crystal, symmetry, system, method, remark, result
YGa2N3, Cm, at 7.5 GPa, PBE, -, volume per atom 13 Å^3/atom
Mg2CdZn3O6, #146, "ε_[0001] = +1.2%, uniaxial", PET-OMat-S (machine-learned potential), -, volume per atom 13 Å^3/atom
WMnCo2P2, Pmn21, "+3% biaxial strain in the (100) plane, other dimensions held", PBEsol, -, density of states within about 0.4 eV of the Fermi energy 0.725 states/eV per atom; degree of spin polarisation around EF 2.70 %; highest spin magnetic moment among all atomic sites 2.957 Bohr magnetons; strain energy per atom 31.69 meV/atom; mean in-plane stress σ∥ (positive = tensile) 13.77 GPa
Bi2Te2S, -, sheet, HSE06@PBE, doubtful, conduction band minimum below the vacuum level 4.0 eV